When a nitrogen atom occupying an oxygen lattice site complexed with a nitrogen atom occupying an oxygen lattice site (N(O)–N(O)) in sapphire (Al2O3) (charge -1, spin 1/2, about C1 symmetry, nucleus: Al with 5 O at 1.87 to 2.01 Å and 1 N at 1.98 Å, 1.98 Å from the atom with the most spin) is calculated with HSE06 hybrid DFT (remark: the isotropic part lacks core polarization), the isotropic ²⁷Al hyperfine coupling a is 3.51 MHz and the axial ²⁷Al hyperfine coupling b (A∥ = a + 2b) is 2.55 MHz.
When an arsenic atom occupying a nitrogen lattice site (As(N)) in 2H-AlN (charge +3, spin 1/2, about C1 symmetry, nucleus: Al with 3 N at 1.83 to 1.87 Å and 1 As at 2.28 Å, 2.28 Å from the atom with the most spin) is calculated with DD-PBE0 on HSE06 geometries (remark: the isotropic part lacks core polarization), the isotropic ²⁷Al hyperfine coupling a is -14.0 MHz and the axial ²⁷Al hyperfine coupling b (A∥ = a + 2b) is 0.14 MHz.